| Crystal | Symmetry | Case | Method | Remark | Energy of substitution [eV] |
|---|---|---|---|---|---|
| Al9Mg5 | R-3m | Si_Al (site 1 of 3), 1 out of 36 | LDA | doubtful: it includes the strain energy of another functional's geometry | 0.31 |
| L12 NbRu3 | - | vanadium substituting for niobium, 1 out of 8 | PBEsol | - | 0.26 |
| Li2Se3Sn2 | P-1 | Pb_Sn, 1 out of 10 | LDA | doubtful: it includes the strain energy of another functional's geometry | -0.01 |
| Y6SbP2Se3 | P-1 | Cl substituting for P, 1 in 6 | PBEsol | - | 0.81 |
| LaPd5P | P4/mmm | As substituting for P, 1 in 4 | r²SCAN+rVV10 | - | 0.32 |
| Si5CGe4 | P1 | P substituting for Ge (site 4 of 4), 1 in 12 | rMS-RPBEl | doubtful: it includes the strain energy of another functional's geometry | -0.10 |
| Ag4BiSn | F-43m | Sb_Bi, 1 out of 4 | r2SCAN | - | 0.18 |
| CN4Nb2Zr3 | Cm | Hf_Nb (next to 3 C and 3 N), 1 out of 6 | r²SCAN+SOC | - | -1.22 |
| CdS5Se3Zn7 | P3m1 | N_S (site 2 of 5), 1 out of 15 | PBEsol | - | 3.33 |
| fergusonite lutetium orthoniobate | - | Pt_Lu, 1 out of 4 | PBEsol | - | 10.80 |
| B8 aluminium arsenide | - | Cr_Al, 1 out of 18 | HSE06 | doubtful: it includes the strain energy of another functional's geometry | -0.16 |
| Ag2Ge4La3Rh2 | Immm | Pt_Ag, 1 out of 6 | PET-OMat-S (machine-learned potential) | - | -1.57 |
| Cr7Se8 | C2/m | Br_Se (site 1 of 3), 1 out of 16 | PBEsol | - | 0.50 |
| SnTe2Y3 | C2/m | Zr_Y (site 2 of 2), 1 out of 15 | r2SCAN | - | 1.71 |
| A15 niobium stannide | Pm-3n | Au_Nb, 1 out of 24 | MACE-MPA-0 (machine-learned potential) | - | 0.71 |
| α-cadmium diphosphide | - | Ni_Cd, 1 out of 8 | HSE06 | doubtful: it includes the strain energy of another functional's geometry | 1.04 |
| Sb3Sn4Te | Cmmm | I_Te, 1 out of 4 | r2SCAN | - | -0.10 |
| In4AlP4As | I-4m2 | Zn substituting for Al, 1 in 5 | PET-OMat-S (machine-learned potential) | - | 0.84 |
| Al6La2PtSi4 | R-3m | Sn_Si (site 1 of 2), 1 out of 16 | optB88-vdW | doubtful: it includes the strain energy of another functional's geometry | 0.72 |
| K2BaCd2Te4 | P-1 | Cu substituting for Cd, 1 in 6 | PBEsol | - | 1.36 |
| Pt2RbSe3 | R-3m | S_Se, 1 out of 12 | PBEsol | - | -0.16 |
| AgGaSc2 | P4/mmm | Sn_Ga, 1 out of 8 | HSE06 | - | 0.14 |
| A-site-ordered spinel Cr4CuInS8 | - | As_S (next to 3 Cr and 1 In), 1 out of 16 | r²SCAN+rVV10 | doubtful: it includes the strain energy of another functional's geometry | 2.28 |
| Cd5HgTe6 | P1 | Bi_Cd (site 4 of 5), 1 out of 10 | HSE06 | doubtful: this method may have relaxed the cell to another structure than the given one | 2.43 |
| tetragonal tungstic oxide | P4/ncc | In_W, 1 out of 8 | PBEsol | - | 9.06 |
| Cl6GeLi2Pb | R3 | Ni_Li (site 1 of 2), 1 out of 6 | MACE-MPA-0 (machine-learned potential) | - | 3.62 |
| delta′-dititanium nitride | - | Au_Ti, 1 out of 20 | PBEsol | - | 3.58 |
| CuAl2-type dichromium boride | - | C_B, 1 out of 8 | PET-MAD-S 1.6 (machine-learned potential) | - | 1.10 |
| alpha-molybdenum diboride | P6/mmm | N_B, 1 out of 16 | PET-MAD-S 1.6 (machine-learned potential) | - | 1.67 |
| MgNSc3 | P1 | S_N (site 2 of 2), 1 out of 6 | OFR2 | doubtful: it includes the strain energy of another functional's geometry | 0.84 |
| L12 Ni3Pt | - | Re_Pt, 1 out of 8 | r²SCAN+rVV10 | - | 1.27 |
| delafossite AgInO2 | R-3m | Se substituting for In, 1 in 7 | HSE06 | doubtful: it includes the strain energy of another functional's geometry | 4.95 |